First-principles data

r²SCAN gives the C-Zn pair (C_Si–Zn_Si) in diamond cubic Si (charge -1, Cs but nearly C3v symmetry, local vibrational mode: the 3rd highest of 3) a proportion of the vibrational mode's kinetic energy localised on the carbon of the defect of 0.62, a fraction of the mode's kinetic energy on a Si atom 1.94 Å from the defect's C atom (largest fraction among 3 such atoms) of 0.06, a 2nd largest fractional contribution to the mode kinetic energy among the 3 Si neighbours 1.94 Å away from the C of the defect of 0.06, a mode KE fraction on one Si at 1.94 Å from defect C (3rd highest of 3 values) of 0.06 and an angle of the mode eigenvector to a ⟨111⟩ axis at the defect's carbon atom of 1 °.
harmonic transition-state theory on RPBE//rev-vdW-DF2 predicts that the reaction Mo(CH3C(CH2)(CH3)N)((CH3)3CN)(N(CH3)2)2* → Mo((CH3)3CN)(N(CH3)2)2* + CH3C(CH2)(CH3)N* on Mo(110) (remark: only an estimate, as no saddle converged) has a log10 of the forward rate coefficient in s⁻¹ at 200 °C of 6.3, a log10 of the forward rate coefficient in s⁻¹ at 300 °C of 7.7, a log10 of the forward rate coefficient in s⁻¹ at 400 °C of 8.6 and a common logarithm of the rate constant of the back reaction in s⁻¹ per site, at 300 °C and unit coverages of -13.2.
HSE06-D3(BJ)//r2SCAN+rVV10 gives H2O adsorbed on a full inhibitor layer of acetic acid (bound by AcOH + OH* → C2H3O2* + H2O; 4.1 per nm²) on non-crystalline TiO₂ with 4.1 surface OH groups per square nanometer (1.46 nm² periodic slab model) (remark: r2SCAN+rVV10 missed its lab check on layers' densities and losses; includes a rearrangement of the surface; one patch of a glass that a learned potential made) an energy change on adsorption of the intact molecule (negative if bound) of -0.65 eV.
optB88-vdW//r2SCAN+rVV10 predicts that the reaction O-[C6H11]* + Ru(EtCp)2 → O-Ru(EtCp)* + [C6H11]EtCp (Ru(EtCp)2 = bis(ethylcyclopentadienyl)ruthenium) at a full inhibitor layer of 3-hexyne (bound by hexyne + H* → C6H11*; 2.5 per nm²), less one molecule per cell, on amorphous HfO2 with 6.7 OH per nm² (1.19 nm² cell) (remark: not checked against measurements; crowded by its periodic images; one patch of a glass that a learned potential made) has an E_a from the adsorbed state of 3.33 eV.
LAK on r2SCAN geometries predicts that an O atom (neighbours Ga at 1.84 Å (which has 4 O), Zn at 2.05 Å (4 O), Ga at 2.06 Å (5 O), Ga at 2.29 Å (5 O); 2.44 Å from the defect) at interstitial H (charge 0; as H on metal; nearest metals Zn at 1.8 Å, Ga at 2.6 Å, Ga at 2.7 Å, Ga at 2.8 Å and Ga at 2.9 Å) in gallium zinc oxide (amorphous, 1 Ga per 1 Zn) (remark: a learned potential made the glass; this form is never the stable one in HSE06) has an isotropic component of the ¹⁷O hyperfine tensor of -42.0 MHz, an oxygen-17 principal hyperfine parameter A of smallest magnitude of -21.9 MHz, a ¹⁷O hyperfine coupling A_yy (intermediate-magnitude principal value) of -22.1 MHz and a ¹⁷O hyperfine principal value (largest in magnitude) of -82.1 MHz.
r2SCAN on r2SCAN+rVV10 geometries gives a C atom (in a molecule with no bond to the surface; bonded to 2 H, C and Si) of intact adsorbed Si(nPr)(OMe)3 on amorphous SiO2 with 4.1 Si-CH3 per nm² (coverage 0.69 per nm²) (remark: one small patch, and a learned potential made the glass) a ground-state Bader charge of C of -0.73 e, a Bader atomic charge q(C) in the core-hole final state, hole charge counted of -1.41 e and a screening electrons gained by the adsorbate with the core hole (Bader count, which overstates charge transfer) of 0.04.
transition-state theory on rev-vdW-DF2//r2SCAN+rVV10 predicts that octylphosphonic acid adsorbed on non-crystalline Al₂O₃ with 7.2 surface OH groups per square nanometer (lateral cell area 2.22 nm², under 10 Pa of gas) (remark: not checked against measurements; includes a surface proton's move; one patch of a glass that a learned potential made; the slab has a lower form) has a lg θ_eq for molecular adsorption at 250 °C, with no reactions considered of 0.0.
r2SCAN on r2SCAN+rVV10 geometries gives an In atom (bonded to 3 C, and to O of the surface) of intact adsorbed InEt3 on clean amorphous InGaZnO₄ (0.86 nm⁻² coverage) (remark: one small patch, and a learned potential made the glass; at best metastable, as a reacted form is lower) a ground-state Bader charge of In of 1.26 e, a Bader atomic charge q(In) in the core-hole final state, hole charge counted of 1.59 e and a screening electrons gained by the adsorbate with the core hole (Bader count, which overstates charge transfer) of 0.20.
PBE0-D3(BJ)//ωB97X-D3(BJ) gives the gas-phase electron-impact dissociative ionization GeCl₂(NH₃) + e⁻ → NH₃⁺ + GeCl₂ + 2e⁻ (remark: not checked against measurements) a 0 K thermochemical limit for the reaction of 10.90 eV.
transition-state theory on RPBE gives a single Mo adatom on the Fe(110) surface (remark: the same calculation in r2SCAN+rVV10 missed its lab check on barriers; functionals disagree on its spin) a single-path hopping rate in the most favourable direction at 25 °C of 3.6e+08 s⁻¹, a single-path hopping rate in the most favourable direction at 100 °C of 1.8e+09 s⁻¹, a single-path hopping rate in the most favourable direction at 250 °C of 1.1e+10 s⁻¹ and a single-path hopping rate in the most favourable direction at 400 °C of 2.8e+10 s⁻¹.
B2GP-PLYP-D3(BJ)//ωB97X-D3(BJ) gives the gas-phase ion-pair formation e⁻ + AlCl3(CO) → AlCl3⁻ + CO⁺ + e⁻ (remark: not checked against measurements) a 0 K thermochemical limit for the reaction of 13.22 eV.
r²SCAN predicts that a substitutional Pt dopant (Pt_Au) in Au in Fm3̄m, cubic has a ΔV_rel, 216-site supercell of -2.8 Å³, a distance from the point-defect atom to the closest gold atom of 2.89 Å and a Bader charge of the Pt defect atom of -0.12 e.
transition-state theory with Eckart tunneling on ωB97M-V//ωB97X-D3(BJ) predicts that the gas-phase reaction Hf(MeCp)2(CH3)2 + SiH3NHSiH3 → Hf(N(SiH3)2)(MeCp)(CH3)2 + MeCpH (second reactant: a molecular model of an imide bridge; surface modeled: silicon nitride; MeCpH: 1-methylcyclopentadiene) (remark: not checked against measurements) has a log₁₀ reaction probability per collision (100 °C, high-pressure limit) of -25.0, a log₁₀ reaction probability per collision (200 °C, high-pressure limit) of -21.3, a log₁₀ reaction probability per collision (300 °C, high-pressure limit) of -18.8 and a log₁₀ reaction probability per collision (400 °C, high-pressure limit) of -17.0.
HISS predicts that O vacancy with 2 added H atoms near the amorphous Al₂O₃/amorphous InGaZnO₄ interface (at a depth of 0.6 Å in amorphous Al₂O₃ from interface 1) (remark: one site in one model; a lower structure may be missing; not checked against measurements) has an energy released on binding 2 free H atoms at constant charge +2 of 4.41 eV and a total energy gain from adding 2 free H atoms, with the Fermi level at the bottom of the conduction band of amorphous InGaZnO₄ of 4.41 eV.
PBEsol + Boltzmann transport with a constant mean free path predicts that antiperovskite CSnY₃ (r²SCAN geometry) (remark: not checked against measurements) has a transverse orbital magnetoresistance Δρ/ρ at Bλ = 100 T nm (averaged over three axes) of 0.42 %, a transverse orbital magnetoresistance Δρ/ρ at Bλ = 1000 T nm (averaged over three axes) of 12 %, an orbital Δρ_∥/ρ_0 averaged over three axes at Bℓ = 100 T·nm of 0.082 % and an orbital Δρ_∥/ρ_0 averaged over three axes at Bℓ = 1000 T·nm of 1.6 %.
binary-encounter-Bethe (BEB) theory on Hartree-Fock orbitals with an ωB97M-V threshold gives gaseous SiClBr3 (name: tribromochlorosilane) (remark: not checked against measurements) a total cross section for ionization by electron impact at 100 eV of 15.6 Å², a total cross section for ionization by electron impact at 200 eV of 11.8 Å², a total cross section for ionization by electron impact at 500 eV of 6.64 Å² and a total cross section for ionization by electron impact at 1000 eV of 3.95 Å².